lanthanum aluminum germanide (La3Al4Ge2) (space group P-62m, no. 189) by r2SCAN meta-GGA → DOS within ~0.2 eV of EF 0.322 states/eV per atom
cadmium zinc telluride (Cd3ZnTe4) (space group R3m, no. 160) by r2SCAN+D4 → hole eff. mass (directional harmonic avg.) 0.221 m_0
yttrium indium oxide (Y3InO6) (space group R3, no. 146) by DFT (PBEsol) → transverse sound velocity vt of the polycrystalline aggregate 3.247 km/s, Debye temperature derived from elastic moduli 450.3 K
Hf3TeSe5 (space group P31m, no. 157) by r2SCAN+D3(BJ) → calculated E_gap 0.61 eV